First-principles data

triclinic sodium tin fluoride (Na$_{2}$Sn$_{3}$F$_{8}$) (#1) by DFT-r2SCAN → Sn–F nearest-neighbor distance 2.04 Å, Na–F nearest-neighbor distance 2.21 Å
trigonal magnesium ruthenium fluoride (MgRuF$_{6}$) (#163) by DFT-r2SCAN → Ru–F nearest-neighbor distance 1.93 Å, Mg–F nearest-neighbor distance 1.99 Å
YPd5In2 (I4/mmm) by DFT-r2SCAN → Pd–In nearest-neighbor distance 2.76 Å, minimum Pd–Pd interatomic distance 2.93 Å, Y–Pd nearest-neighbor distance 2.93 Å
monoclinic calcium platinum nitride (Ca$_{6}$Pt$_{2}$N) (#14) by DFT-r2SCAN → Ca–N nearest-neighbor distance 2.38 Å, Ca–Pt nearest-neighbor distance 2.88 Å
Y3Rh2Sn4 (C2/m) by DFT-r2SCAN → Rh–Sn nearest-neighbor distance 2.61 Å, Y–Rh nearest-neighbor distance 2.95 Å, Y–Sn nearest-neighbor distance 3.14 Å
VFePt6 (P4/mmm) by DFT-r2SCAN → Fe–Pt nearest-neighbor distance 2.75 Å, minimum Pt–Pt interatomic distance 2.75 Å, V–Pt nearest-neighbor distance 2.75 Å
hexagonal lanthanum rhodium platinum phosphide (La$_{2}$RhPtP$_{2}$) (#187) by DFT-r2SCAN → Pt–P nearest-neighbor distance 2.41 Å, Rh–P nearest-neighbor distance 2.41 Å, La–Rh nearest-neighbor distance 3.15 Å
orthorhombic lanthanum nickel silicide (LaNi$_{5}$Si$_{2}$) (#71) by DFT-r2SCAN → Ni–Si nearest-neighbor distance 2.21 Å, La–Si nearest-neighbor distance 3.04 Å
CaPd2As2 (P4/nmm) by DFT-r2SCAN → Pd–As nearest-neighbor distance 2.43 Å, Ca–As nearest-neighbor distance 3.28 Å
triclinic C$_{28}$H$_{40}$B$_{2}$N$_{8}$Ni (#2) by r²SCAN+rVV10 → H–C nearest-neighbor distance 1.08 Å, N–C nearest-neighbor distance 1.34 Å, N–B nearest-neighbor distance 1.57 Å, N–Ni nearest-neighbor distance 1.87 Å
Ce2PS (I41/amd) by DFT-r2SCAN → Ce–P nearest-neighbor distance 2.91 Å, Ce–S nearest-neighbor distance 2.94 Å
cubic Y$_{6}$Mg$_{23}$Sn intermetallic (#225) by DFT-r2SCAN → minimum Mg–Mg interatomic distance 2.93 Å, Y–Sn nearest-neighbor distance 3.03 Å
tetragonal La$_{2}$Pd$_{4}$Ga$_{3}$Sn intermetallic (#115) by DFT-r2SCAN → Pd–Ga nearest-neighbor distance 2.48 Å, Pd–Sn nearest-neighbor distance 2.65 Å, La–Pd nearest-neighbor distance 3.33 Å
K3Na3ZnF8 (R-3m) by DFT-r2SCAN → Zn–F nearest-neighbor distance 2.06 Å, Na–F nearest-neighbor distance 2.32 Å, K–F nearest-neighbor distance 2.59 Å
orthorhombic Ta$_{3}$W$_{2}$Cr intermetallic (#65) by DFT-r2SCAN → Ta–Cr nearest-neighbor distance 2.70 Å, Ta–W nearest-neighbor distance 2.76 Å
trigonal silver palladium sulfide (AgPd$_{2}$S$_{3}$) (#164) by DFT-r2SCAN → Pd–S nearest-neighbor distance 2.33 Å, Ag–S nearest-neighbor distance 2.77 Å